Simulation summary

crystal & system & functional & remark & result \\
\hline
a-SiO$_{2}$ with a surface OH coverage of 4.1 per nm² & tetrakis(tert-butoxo)hafnium adsorbed on a full inhibitor layer of (dimethylamino)trimethylsilane (bound by SiMe3(NMe2) + H* → SiC3H9* + C2H7N; 2.8 per nm²), 1.45 nm² of surface per supercell & transition-state theory on ωB97M-V//r2SCAN+rVV10 & not checked against measurements; one patch of a glass that a learned potential made; the slab has a lower form; with estimated vibrations & base-10 logarithm of the rate constant for desorption of the intact molecule in s⁻¹ at 150 °C 11.0; base-10 logarithm of the rate constant for desorption of the intact molecule in s⁻¹ at 250 °C 12.9 \\
bare Ru(0001) & tetrakis(dimethylamido)hafnium adsorbed on a full inhibitor layer of hexafluoroacetylacetone (enol) (bound by Hhfac → C5HO2F6* + ½ H2; 2.5 per nm²), 1.57 nm² cell & transition-state theory on rev-vdW-DF2//r2SCAN+rVV10 & not checked against measurements; with estimated vibrations & base-10 logarithm of the rate constant for desorption of the intact molecule in s⁻¹ at 150 °C 11.8 \\
bare Cu(111) & bis(cyclopentadienyl)ruthenium adsorbed on a full inhibitor layer of butylphosphonic acid (bound by BuPO3H2 → PC4H10O3* + ½ H2; 5.4 per nm²), 1.48 nm² cell & transition-state theory on r2SCAN+rVV10 & not checked against measurements; with estimated vibrations & base-10 logarithm of the rate constant for desorption of the intact molecule in s⁻¹ at 150 °C 12.2 \\
W (110), bare & tetrakis(dimethylamido)hafnium adsorbed on a full inhibitor layer of 3-hexyne (bound by hexyne → C6H9* + ½ H2; 3.4 per nm²), 1.48 nm² of surface per supercell & transition-state theory on optB88-vdW//r2SCAN+rVV10 & not checked against measurements; with estimated vibrations & base-10 logarithm of the rate constant for desorption of the intact molecule in s⁻¹ at 150 °C 9.5; base-10 logarithm of the rate constant for desorption of the intact molecule in s⁻¹ at 250 °C 11.4; base-10 logarithm of the rate constant for desorption of the intact molecule in s⁻¹ at 350 °C 12.6 \\
NH$_{2}$/NH-terminated amorphous Si$_{3}$N$_{4}$ (4.3 and 4.3 groups/nm², respectively) following the adsorption step Mo(cht)(CO)$_{3}$ → Mo(cht)(CO)$_{2}$* + CO & H2 adsorbed, 1.16 nm² of surface per supercell & transition-state theory on optB88-vdW//r2SCAN+rVV10 & not checked against measurements; one patch of a glass that a learned potential made; the slab has a lower form & base-10 logarithm of the rate constant for desorption of the intact molecule in s⁻¹ at 150 °C 12.9; base-10 logarithm of the rate constant for desorption of the intact molecule in s⁻¹ at 250 °C 13.0; base-10 logarithm of the rate constant for desorption of the intact molecule in s⁻¹ at 350 °C 13.0; base-10 logarithm of the rate constant for desorption of the intact molecule in s⁻¹ at 450 °C 12.9 \\
a-Al$_{2}$O$_{3}$ with 7.2 F/nm² & full inhibitor layer of (dimethylamino)trimethylsilane (bound by SiMe3(NMe2) → SiMe3(NMe2)*), lateral cell area 1.11 nm², 0.9 molecules per square nanometre & transition-state theory on ωB97M-V//r2SCAN+rVV10 & r2SCAN+rVV10 missed its lab check on layers' densities and losses; one more molecule would fit; one patch of a glass that a learned potential made; the slab has a lower form & base-10 logarithm of the rate constant for desorption of the intact molecule in s⁻¹ at 150 °C -2.1; base-10 logarithm of the rate constant for desorption of the intact molecule in s⁻¹ at 250 °C 2.1; base-10 logarithm of the rate constant for desorption of the intact molecule in s⁻¹ at 350 °C 4.9; base-10 logarithm of the rate constant for desorption of the intact molecule in s⁻¹ at 450 °C 6.9 \\
Mo(110), with half a layer of O in threefold hollows (2×1) & Mo(CO)6 adsorbed, 1.12 nm² cell & transition-state theory on optB88-vdW//r2SCAN+rVV10 & not checked against measurements & base-10 logarithm of the rate constant for desorption of the intact molecule in s⁻¹ at 150 °C 12.7 \\
a-HfO$_{2}$ with a surface OH coverage of 6.7 per nm² & tricarbonyl(trimethylenemethane)ruthenium adsorbed on a full inhibitor layer of 3-hexyne (bound by hexyne + H* → C6H11*; 2.5 per nm²), 1.19 nm² of surface per supercell & transition-state theory on rev-vdW-DF2//r2SCAN+rVV10 & not checked against measurements; one patch of a glass that a learned potential made; with estimated vibrations & base-10 logarithm of the rate constant for desorption of the intact molecule in s⁻¹ at 150 °C 12.2 \\
Si(100)-(2×1), with one H on each dimer atom & pyridine adsorbed, 1.18 nm² cell & transition-state theory on HSE06-D3(BJ)//r2SCAN+rVV10 & not checked against measurements & base-10 logarithm of the rate constant for desorption of the intact molecule in s⁻¹ at 150 °C 12.9 \\